First-principles data

[r2SCAN+U] orthorhombic BBa₄Mn₃O₁₀ (Amm2, No. 38): V/N = 14 Å³/atom
[r2SCAN meta-GGA] orthorhombic Ge₃Ti₂Zn (Amm2, No. 38): avg. Bader charge (Ti) = 1.27 e, avg. Bader charge (Zn) = -0.05 e, avg. Bader charge (Ge) = -0.83 e
[r2SCAN meta-GGA] hexagonal C₂GeSc₄Si (P-6m2, No. 187): ratio of absorption cross-section to particle volume for a small sphere suspended in water at wavelengths of 400 to 700 nm = 19 μm²/μm³, ratio of absorption cross-section to particle volume for a small sphere suspended in water at wavelengths of 700 to 1350 nm = 5.5 μm²/μm³
[r2SCAN meta-GGA] La4Ag2Au5 (P2/m): orbital-resolved DOS at E_F for La 5d (eV⁻¹ per La atom) = 1.08, orbital-resolved DOS at E_F for La 4f (eV⁻¹ per La atom) = 0.14, orbital-resolved DOS at E_F for Ag 4d (eV⁻¹ per Ag atom) = 0.042, orbital-resolved DOS at E_F for Au 5d (eV⁻¹ per Au atom) = 0.057
[r2SCAN+rVV10 shifted to the HSE06 gap] C6O2F4 (P21/c): n_∞ = 1.85, optical dielectric constant = 3.42, 589 nm refractive index = 1.99, birefringence Δn at long wavelengths = 0.517, optical birefringence at 589 nm = 0.721, Abbe number V_d = 5.7
[r2SCAN meta-GGA] orthorhombic InPd₂Y₂ (Immm, No. 71): Pd–Pd nearest-neighbor distance = 2.66 angstrom, NN Pd–In separation = 2.78 angstrom, NN Y–Pd separation = 2.92 angstrom
[r2SCAN+rVV10 shifted to the HSE06 gap] monoclinic BaHISe (C2/m, No. 12): direct-transition absorption onset at α = 1 × 10⁴ cm⁻¹ = 4.52 eV, calculated onset–gap separation (E_onset − E_gap) = 0.23 eV, direct-transition absorption onset at α = 10 × 10⁴ cm⁻¹ = 4.86 eV, 589 nm absorption coefficient due to k-conserving transitions = 0.00 per μm, limiting efficiency of a 0.5-micrometre-thick solar cell based on the direct absorption spectrum = 0.0 %
[r2SCAN meta-GGA] orthorhombic Pd₂SbSr (Pna2₁, No. 33): Fermi-level DOS including spin-orbit effects = 0.25 per eV per atom
[r2SCAN meta-GGA] YbFe6Ge6 (P6/mmm): Drude plasma frequency = 1.63 eV, rms Fermi velocity ⟨v_F²⟩^(1/2) = 2.41 ×10⁵ m/s, figure of merit ρ_0λ = 46.0 ×10⁻¹⁶ Ω m², minimum plasma frequency = 1.52 eV, largest intraband plasma frequency = 1.68 eV, ρ × λ (best axis) = 45.0 ×10⁻¹⁶ Ω m²
[r2SCAN meta-GGA] orthorhombic Co₄Ge₄Hf₂Sc (Immm, No. 71): volume scaling exponent of the magnetic moment = 4.06, bulk modulus (K) = 149 GPa
[r2SCAN with spin–orbit coupling] monoclinic C₉H₁₀BF₃N₃P (P2₁, No. 4): bandgap (r2SCAN, SOC included) = 3.37 eV
[r2SCAN meta-GGA] hexagonal MnPt₆Ti (P6₃/mmc, No. 194): average Bader volume of Ti = 8.8 Å^3, average Bader volume of Mn = 9.5 Å^3, average Bader volume of Pt = 17.0 Å^3